First-principles data

a-SiO2 slab with 4.1 surface OH per nm², reaction [CHO2]* + HfCl4 → Cl* + [CHO2]HfCl3 at a full inhibitor layer of HCOOH (bound by HCOOH + OH* → CHO2* + H2O; 4.1 per nm²), 1.45 nm² supercell
functional: r2SCAN+rVV10
remark: not checked against measurements; from a constrained structure, not a true saddle; one patch of a glass that a learned potential made; the slab has a lower form
apparent activation energy relative to the separated reactants: 0.01 eV
activation energy from the adsorbed state: 1.31 eV

bare Ru(0001), reaction MoOF4 → MoF4* + O*, 1.01 nm² cell
functional: r2SCAN+rVV10
remark: this method missed its lab check on barriers; a lower path may exist; a structure isn't fully relaxed; an unconfirmed saddle
apparent activation energy relative to the separated reactants: -2.07 eV

bare W(110), reaction WCl5 → WCl4* + Cl* at a full inhibitor layer of acetylacetone (enol) (bound by Hacac → C5H7O2* + ½ H2; 2.7 per nm²), 1.48 nm² cell
functional: r2SCAN+rVV10
remark: not checked against measurements; the top may be a constrained point on the way into the layer
apparent activation energy relative to the separated reactants: -0.20 eV

amorphous Al2O3 with 7.2 OH per nm², reaction O-H* + Mo(PhEt)2 → O-Mo(PhEt)(PhEt·H)* (Mo(PhEt)2 = bis(ethylbenzene)molybdenum) at a full inhibitor layer of (dimethylamino)trimethylsilane (bound by SiMe3(NMe2) + H* → SiC3H9* + C2H7N; 2.7 per nm²), less one molecule per cell,, 1.11 nm² cell
functional: optB88-vdW//r2SCAN+rVV10
remark: not checked against measurements; one patch of a glass that a learned potential made; the slab has a lower form
apparent activation energy relative to the separated reactants: 0.36 eV
TS energy on the inhibited surface relative to that on the uninhibited surface, each at its best site: 0.33 eV
energy change of reaction from isolated reactants to adsorbed products: -0.28 eV